Calculated properties

The reaction AlI2* + F* + HI(g) → AlI3* + HF(g) at a top Al atom (originally bonded to 3 F and 3 O) on F-terminated α-Al2O3(0001) (10.2 F/nm²) (1.37 nm² supercell with the surface rebuilt) was studied in ωB97M-V//r²SCAN+rVV10 (remark: not checked against measurements; a state may be metastable; the starting site has a lower form; the surface has many rebuilt forms, and lower ones may exist), where its energy change on ligand uptake equals 1.41 eV.

Within harmonic transition-state theory on RPBE//rev-vdW-DF2, the elementary step CHNH2* + * → NH2* + CH* on Al-terminated Al3Ti(110) is found to have a decadic logarithm of the forward rate coefficient in s⁻¹ at 200 °C of 8.4, a decadic logarithm of the forward rate coefficient in s⁻¹ at 300 °C of 9.4, a decadic logarithm of the forward rate coefficient in s⁻¹ at 400 °C of 10.0 and a log10 of the reverse rate coefficient in s⁻¹ per surface site at 300 °C, for unit coverages of the reacting species of -1.7.

rock salt-type GaN:Zn,Ti (4.17% Zn, 4.17% Ti, relative to all cations) (zero external stress, random alloy modelled by one Ga44Zn2Ti2N48 SQS) was studied in HSE06 on r²SCAN+rVV10 geometries (remark: not checked against measurements), where its ΔE_VBM with respect to the wurtzite phase (aligned at anion sites) equals 0.18 eV and its conduction-band offset relative to the wurtzite phase, aligned at the anions equals -1.07 eV.

Within r²SCAN+rVV10//rev-vdW-DF2, the elementary step SiHN(CH3)2* + * → N(CH3)2* + SiH* on Si-terminated TaSi2(10-12) (remark: not checked against measurements) is found to have a surface reaction energy ΔE, each adsorbate in its own cell of -0.36 eV.